| crystal | space group | system | method | remark | result |
|---|---|---|---|---|---|
| CaSr$_{3}$O$_{8}$ | No. 148 | - | SevenNet-l3i5 (machine-learned potential) | - | elastic constant C11 105.1 GPa; elastic constant C12 70.84 GPa; elastic constant C13 50.76 GPa; elastic constant C33 113.9 GPa; elastic constant C44 5.10 GPa |
| BaLa$_{2}$Cu$_{2}$O$_{6}$ | No. 139 | - | SevenNet-0 (machine-learned potential) | - | elastic constant C11 185.9 GPa; elastic constant C12 72.72 GPa; elastic constant C13 78.18 GPa; elastic constant C33 202.1 GPa; elastic constant C44 -46.92 GPa |
| Co$_{2}$ZnC | No. 225 | - | MACE-MPA-0 (machine-learned potential) | - | elastic constant C11 199.6 GPa; elastic constant C12 124.1 GPa; elastic constant C44 -214.0 GPa |
| Mn$_{2}$BiBr | No. 156 | - | PET-OMat-S (machine-learned potential) | doubtful: it relaxed to a cell whose proportions differ from the given one's by over 8% | elastic constant C11 -42.25 GPa; elastic constant C12 130.9 GPa; elastic constant C13 19.53 GPa; elastic constant C33 28.88 GPa; elastic constant C44 -3.91 GPa |
| mercuric selenide | No. 225 | at the lattice parameters of PbSe | PET-OMat-S (machine-learned potential) | - | elastic constant C11 12.00 GPa; elastic constant C12 21.21 GPa; elastic constant C44 16.90 GPa |
| Rb2PtGe2 | P-3m1 | - | PBE | doubtful: the cell is unstable against strain in DFT | elastic constant C11 -1.03 GPa; elastic constant C12 26.84 GPa; elastic constant C13 1.60 GPa; elastic constant C33 175.3 GPa; elastic constant C44 -7.08 GPa |
| VMoN$_{2}$ | No. 166 | - | SevenNet-0 (machine-learned potential) | - | elastic constant C11 384.7 GPa; elastic constant C12 338.6 GPa; elastic constant C13 352.9 GPa; elastic constant C33 365.1 GPa; elastic constant C44 71.00 GPa |
| Co$_{3}$Au$_{3}$Sn$_{2}$ | No. 166 | - | PET-OMat-S (machine-learned potential) | doubtful: it relaxed to a cell whose proportions differ from the given one's by over 8% | elastic constant C11 166.0 GPa; elastic constant C12 87.29 GPa; elastic constant C13 85.04 GPa; elastic constant C33 65.21 GPa; elastic constant C44 22.13 GPa |
| hafnium dioxide | No. 137 | - | PBEsol | - | elastic constant C11 402.4 GPa; elastic constant C12 244.9 GPa; elastic constant C13 70.79 GPa; elastic constant C33 341.4 GPa; elastic constant C44 30.21 GPa |
| ω-tantalum metal | - | - | EAM (force field) | - | elastic constant C11 260.9 GPa; elastic constant C12 162.9 GPa; elastic constant C13 82.39 GPa; elastic constant C33 373.7 GPa; elastic constant C44 -20.34 GPa |
| Li4AsF | R-3m | - | PET-MAD-S 1.6 (machine-learned potential) | - | elastic constant C11 74.56 GPa; elastic constant C12 22.15 GPa; elastic constant C13 30.34 GPa; elastic constant C33 79.65 GPa; elastic constant C44 26.35 GPa |
| PdAu2Sn | Fm-3m | - | PET-OMat-S (machine-learned potential) | - | elastic constant C11 92.03 GPa; elastic constant C12 109.8 GPa; elastic constant C44 30.21 GPa |
| K$_{2}$CdSiSe$_{4}$ | No. 82 | - | PET-OMAD-S (machine-learned potential) | - | elastic constant C11 52.04 GPa; elastic constant C12 20.42 GPa; elastic constant C13 17.81 GPa; elastic constant C33 21.00 GPa; elastic constant C44 9.07 GPa |
| SnSiO4 | F-43m | - | AM05 | - | elastic constant C11 113.5 GPa; elastic constant C12 97.64 GPa |
| Pb$_{2}$SSe | No. 156 | - | PET-OMAD-S (machine-learned potential) | - | elastic constant C11 47.34 GPa; elastic constant C12 55.54 GPa; elastic constant C13 6.99 GPa; elastic constant C33 84.03 GPa; elastic constant C44 12.66 GPa |
| molybdenum | No. 225 | - | MACE-MPA-0 (machine-learned potential) | doubtful: the cell is unstable against strain in DFT | elastic constant C11 74.08 GPa; elastic constant C12 256.6 GPa; elastic constant C44 -57.50 GPa |
| CaZnO2 | P-6m2 | - | rigid-ion Morse (force field) | - | elastic constant C11 105.2 GPa; elastic constant C12 143.6 GPa; elastic constant C13 50.82 GPa; elastic constant C33 235.1 GPa; elastic constant C44 50.82 GPa |
| Ga3SbN4 | P-43m | - | PET-OMat-S (machine-learned potential) | doubtful: the cell is unstable against strain in DFT | elastic constant C11 170.2 GPa; elastic constant C12 104.5 GPa; elastic constant C44 -146.1 GPa |
| Mg2AsI | R3m | - | PET-MAD-S 1.6 (machine-learned potential) | - | elastic constant C11 55.46 GPa; elastic constant C12 28.54 GPa; elastic constant C13 7.70 GPa; elastic constant C33 -1.93 GPa; elastic constant C44 3.72 GPa |
| titania | No. 137 | - | PET-OMat-S+D3(BJ) (machine-learned potential) | doubtful: the cell is unstable against strain in DFT | elastic constant C11 282.7 GPa; elastic constant C12 309.6 GPa; elastic constant C13 68.23 GPa; elastic constant C33 175.8 GPa; elastic constant C44 -129.2 GPa |
| GaBAsSb | No. 156 | - | PET-MAD-S 1.6 (machine-learned potential) | doubtful: it relaxed to a cell whose proportions differ from the given one's by over 8% | elastic constant C11 139.6 GPa; elastic constant C12 56.53 GPa; elastic constant C13 11.78 GPa; elastic constant C33 37.49 GPa; elastic constant C44 -7.31 GPa |
| S1 Se1 Sn3 Te1 | P3m1, #156 | at the lattice parameters of Pb3SSeTe | PBEsol | doubtful | elastic constant C11 66.49 GPa; elastic constant C12 18.11 GPa; elastic constant C13 15.48 GPa; elastic constant C33 27.66 GPa; elastic constant C44 -52.04 GPa |
| BiMoN$_{3}$ | No. 99 | - | PET-OMat-S (machine-learned potential) | - | elastic constant C11 160.0 GPa; elastic constant C12 86.86 GPa; elastic constant C13 41.19 GPa; elastic constant C33 60.04 GPa; elastic constant C44 -65.07 GPa |
| AsPS4 | I-4 | - | PET-OMAD-S (machine-learned potential) | doubtful: the cell is unstable against strain in DFT | elastic constant C11 -205.3 GPa; elastic constant C12 244.6 GPa; elastic constant C13 10.28 GPa; elastic constant C33 15.02 GPa; elastic constant C44 -11.76 GPa |
| LuRh$_{2}$InBi | No. 107 | - | PET-OMat-S (machine-learned potential) | - | elastic constant C11 103.0 GPa; elastic constant C12 44.55 GPa; elastic constant C13 29.29 GPa; elastic constant C33 71.68 GPa; elastic constant C44 -13.13 GPa |
| CaMgPBr | No. 160 | - | MACE-MPA-0+D3(BJ) (machine-learned potential) | - | elastic constant C11 89.31 GPa; elastic constant C12 37.03 GPa; elastic constant C13 24.66 GPa; elastic constant C33 70.16 GPa; elastic constant C44 3.27 GPa |
| In$_{2}$O$_{2}$Te | No. 139 | - | MACE-MPA-0 (machine-learned potential) | - | elastic constant C11 128.8 GPa; elastic constant C12 83.95 GPa; elastic constant C13 34.18 GPa; elastic constant C33 77.95 GPa; elastic constant C44 -1.06 GPa |
| MgCdO$_{2}$ | No. 156 | at the lattice parameters of MgZnO$_{2}$ | PBEsol | - | elastic constant C11 198.8 GPa; elastic constant C12 198.2 GPa; elastic constant C13 208.0 GPa; elastic constant C33 217.5 GPa; elastic constant C44 -10.97 GPa |
| MnRhNiGe | No. 216 | - | PET-OMat-S (machine-learned potential) | - | elastic constant C11 125.5 GPa; elastic constant C12 188.7 GPa; elastic constant C44 69.48 GPa |
| Cs$_{2}$Cd$_{2}$Cl$_{3}$Br$_{3}$ | No. 187 | - | PBE | - | elastic constant C11 19.54 GPa; elastic constant C12 7.37 GPa; elastic constant C13 4.66 GPa; elastic constant C33 30.89 GPa; elastic constant C44 -0.98 GPa |
| Pt$_{4}$SiGe$_{3}$ | No. 146 | - | MACE-MPA-0 (machine-learned potential) | - | elastic constant C11 137.9 GPa; elastic constant C12 137.6 GPa; elastic constant C13 141.8 GPa; elastic constant C33 168.3 GPa; elastic constant C44 40.66 GPa |
| FePtSe$_{2}$ | No. 164 | - | MACE-MPA-0 (machine-learned potential) | - | elastic constant C11 76.48 GPa; elastic constant C12 62.58 GPa; elastic constant C13 26.71 GPa; elastic constant C33 110.6 GPa; elastic constant C44 -17.44 GPa |